## reaction NH* + O* → OH* + N* on Al-terminated θ-CuAl2(001)
harmonic transition-state theory on optB88-vdW//rev-vdW-DF2 results
remark: the same calculation in rev-vdW-DF2 missed its lab check on barriers
log₁₀(k1/s⁻¹), forward step, per site with θ = 1 for each adsorbed reactant, T = 200 °C: -6.7
log₁₀(k1/s⁻¹), forward step, per site with θ = 1 for each adsorbed reactant, T = 300 °C: -3.2
log₁₀(k1/s⁻¹), forward step, per site with θ = 1 for each adsorbed reactant, T = 400 °C: -0.8
base-10 logarithm of the per-site reverse rate constant in s⁻¹ at 300 °C and unit coverages: 8.1